Simulation summary

[HSE03] ZrTiWSi2 (Cmmm, orthorhombic): mean density of states in a window of roughly ±0.4 eV centred on E_F = 0.320 states/eV per atom, highest Gamma-point phonon wavenumber of the calculated cell = 513.5 cm-1, mixing energy relative to Ti2WSi2 and Zr2WSi2 in the P4/mbm structure = 27.21 meV atom⁻¹
[DFT-PBEsol] Li2CaGe (Fm-3m, cubic), point defect V_Ge^{0}, 64-atom simulation cell: mean density of states in a window of roughly ±0.4 eV centred on E_F = 0.252 states/eV per atom
[r2SCAN+SOC] Hf4CuGaC2 (P-6m2, hexagonal), point defect Ga_Hf^{0} (site 2 of 2), 32-atom simulation cell: mean density of states in a window of roughly ±0.4 eV centred on E_F = 0.412 states/eV per atom
[OFR2] Nb5Co6Pt (Immm, orthorhombic): mean density of states in a window of roughly ±0.4 eV centred on E_F = 1.081 states/eV per atom
[TM] Pt7Ni (Fm-3m), neutral B interstitial, 32-atom cell: mean density of states in a window of roughly ±0.4 eV centred on E_F = 1.265 states/eV per atom, spin polarization around the Fermi energy = -22.35 %, largest single-site spin moment (m_max) = 0.978 Bohr magnetons
[GAM] NbW3S5Se3 (P3m1, trigonal), point defect Nb_W^{0} (site 3 of 3), 36-atom simulation cell: mean density of states in a window of roughly ±0.4 eV centred on E_F = 0.310 states/eV per atom
[vdW-DF2] Mn2Rh9Cu (P4/mmm, tetragonal), point defect V_Rh^{0} (site 1 of 4), 48-atom simulation cell: mean density of states in a window of roughly ±0.4 eV centred on E_F = 1.356 states/eV per atom, spin polarization around the Fermi energy = 25.21 %, total magnetization of the cell = 20.89 Bohr magnetons, largest single-site spin moment (m_max) = 2.747 Bohr magnetons
[DFT-PBEsol] LaPdGaN (P4/nmm, tetragonal), point defect V_N^{0}, 32-atom simulation cell: mean density of states in a window of roughly ±0.4 eV centred on E_F = 0.396 states/eV per atom
[DFT (LDA)] Ca2Zn7Al (P-4m2, tetragonal), point defect V_Ca^{0}, 30-atom simulation cell: mean density of states in a window of roughly ±0.4 eV centred on E_F = 0.491 states/eV per atom
[DFT-HSE06] Rh3Cu3S8 (R-3m, rhombohedral), point defect P_S (next to 1 Cu and 3 Rh), dopant: P, 3.12%: mean density of states in a window of roughly ±0.4 eV centred on E_F = 0.341 states/eV per atom
[DFT-r2SCAN] Ba2IrPt3Ge4 (P-4m2, tetragonal), point defect Ba_i^{0}, 30-atom simulation cell: mean density of states in a window of roughly ±0.4 eV centred on E_F = 0.411 states/eV per atom
[HSE12] ScZn2Ga2 (I4/mmm): mean density of states in a window of roughly ±0.4 eV centred on E_F = 0.180 states/eV per atom
[HSEsol] TiPtAl (P63/mmc, hexagonal), point defect V_Ti^{0}, 36-atom simulation cell: mean density of states in a window of roughly ±0.4 eV centred on E_F = 0.508 states/eV per atom
[BEEF-vdW] CaRhSb2 (R3m, rhombohedral): mean density of states in a window of roughly ±0.4 eV centred on E_F = 0.416 states/eV per atom
[optB86b-vdW] RhCu2Al3 (P4/mmm, tetragonal), point defect Pb_Al (next to 6 Al, 4 Cu and 4 Rh), 1 of 12 replaced: mean density of states in a window of roughly ±0.4 eV centred on E_F = 0.352 states/eV per atom
[DFT-PBEsol] MnFeGa (I4mm, tetragonal), point defect Fe_Mn^{0}, 27-atom simulation cell (remark: doubtful: the cells may be in different spin or electronic states, so their differences needn't come from the stated change): mean density of states in a window of roughly ±0.4 eV centred on E_F = 0.814 states/eV per atom, spin polarization around the Fermi energy = -3.01 %, total magnetization of the cell = 0.216 Bohr magnetons
[DFT-PBEsol] Ag5CuSn2 (Fmm2, orthorhombic), point defect Zn_Ag (site 2 of 5), 1 of 20 replaced: mean density of states in a window of roughly ±0.4 eV centred on E_F = 0.257 states/eV per atom
[HISS] MgCoZn11 (P-1, triclinic): mean density of states in a window of roughly ±0.4 eV centred on E_F = 0.244 states/eV per atom
[DFT (LDA)] ordered Sn0.25Si0.75 (P3m1, trigonal), point defect V_Si^{0} (site 4 of 9), 36-atom simulation cell: mean density of states in a window of roughly ±0.4 eV centred on E_F = 0.213 states/eV per atom
[DFT-PBEsol] Cu2CoSiO5 (C2/m), In substituting for Co, 1 in 4: mean density of states in a window of roughly ±0.4 eV centred on E_F = 0.465 states/eV per atom, largest single-site spin moment (m_max) = 2.543 Bohr magnetons
[DFT-r2SCAN] Nb5Si3 (pentaniobium trisilicide) (Fmmm, orthorhombic), point defect Mn_Nb (4-fold site), 1 of 20 replaced: mean density of states in a window of roughly ±0.4 eV centred on E_F = 0.388 states/eV per atom, spin polarization around the Fermi energy = 10.17 %, total magnetization of the cell = 2.786 Bohr magnetons, largest single-site spin moment (m_max) = 3.043 Bohr magnetons
[DFT-PBEsol] MgCu5Ga2 (P4/mmm, tetragonal): mean density of states in a window of roughly ±0.4 eV centred on E_F = 0.254 states/eV per atom
[HSEsol] Zr4RhCu3 (R-3m, rhombohedral): mean density of states in a window of roughly ±0.4 eV centred on E_F = 0.638 states/eV per atom
[M06-SX] Ti2SnS4Te2 (Cm, monoclinic): mean density of states in a window of roughly ±0.4 eV centred on E_F = 0.156 states/eV per atom
[TM] TaW2Mo (F-43m), neutral Mo vacancy, 32-atom cell: mean density of states in a window of roughly ±0.4 eV centred on E_F = 0.566 states/eV per atom
[rev-vdW-DF2] SrMgNiGa (R3m, rhombohedral), point defect Ba_Sr, 1 of 8 replaced: mean density of states in a window of roughly ±0.4 eV centred on E_F = 0.676 states/eV per atom
[DFT-HSE06] ScRuNiZn (F-43m, cubic), point defect Hf_Sc, 1 of 8 replaced: mean density of states in a window of roughly ±0.4 eV centred on E_F = 0.395 states/eV per atom
[DFT-r2SCAN] WPt2 (Immm, orthorhombic), point defect Ca_Pt, dopant: Ca, 25%: mean density of states in a window of roughly ±0.4 eV centred on E_F = 0.698 states/eV per atom
[DFT-HSE06] Ta6AlGe (Pm-3, cubic): mean density of states in a window of roughly ±0.4 eV centred on E_F = 0.882 states/eV per atom
[DFT-PBEsol] CuGe (P63/mmc), neutral Cu vacancy, 32-atom cell: mean density of states in a window of roughly ±0.4 eV centred on E_F = 0.325 states/eV per atom
[DFT-PBEsol] VNi4Si3 (P4/mmm, tetragonal): mean density of states in a window of roughly ±0.4 eV centred on E_F = 0.705 states/eV per atom
[optB88-vdW] SrRh6GeAs3 (P-6m2, hexagonal), point defect P_As, 1 of 9 replaced: mean density of states in a window of roughly ±0.4 eV centred on E_F = 0.471 states/eV per atom